{"compound": "gaseous AlHBr2", "system": "name: dibromohydridoaluminium", "method": "B2GP-PLYP-D3(BJ)//ωB97X-D3(BJ)", "remark": "not checked against measurements", "adiabatic electron affinity [eV]": 1.07, "anion vertical detachment energy [eV]": 2.16}
{"compound": "gaseous SnMe3(NHMe)", "system": "name: trimethyl(methylamido)tin", "method": "PBE0-D3(BJ)//ωB97X-D3(BJ)", "remark": "not checked against measurements; the ion is at best metastable", "adiabatic electron affinity [eV]": -0.51, "anion vertical detachment energy [eV]": 0.81}
{"compound": "gaseous GaMe2(OtBu)", "system": "name: (tert-butoxo)dimethylgallium", "method": "r2SCAN-D4//ωB97X-D3(BJ)", "remark": "not checked against measurements; the ion is at best metastable", "adiabatic electron affinity [eV]": 0.16, "anion vertical detachment energy [eV]": 1.07}
{"compound": "gaseous HSCH2CH2SH", "system": "name: 1,2-ethanedithiol", "method": "PBE0-D3(BJ)//ωB97X-D3(BJ)", "remark": "not checked against measurements; the ion is at best metastable", "adiabatic electron affinity (the anion is in loosely held pieces) [eV]": -0.17, "anion vertical detachment energy (the anion is in loosely held pieces) [eV]": 2.91}